Computed values

According to r2SCAN, Ba₂Pt₃CuGa₄ (space group P4̄m2) has a mean atomic volume of 20.9 Å³/atom.
According to r2SCAN, PbHo₂S₄ (space group Pnma) has a hole effective mass along b of 1.5 m_0, an effective mass of holes in the c direction of 1.9 m_0 and a hole effective mass along [100] of 2.9 m_0.
According to r2SCAN+rVV10 shifted to the HSE06 gap, ordered Mg₀.₆Hg₀.₄Se (space group I4̄m2) has a calculated excess of the optical onset over the energy gap of 0.03 eV, a photon energy at which the direct absorption coefficient reaches 10 μm⁻¹ of 2.37 eV, an α at 589 nm (direct transitions only) of 8.1 per μm and a theoretical maximum power conversion efficiency of a 0.5 μm thick solar cell from direct absorption of 31.2 %.
According to r2SCAN, HfFeIr (space group Imma) has a L* value of 80, a CIELAB a* (+ red, − green) of 1, a b* coordinate in CIELAB colour space of 0.00 and a C*ab of 1.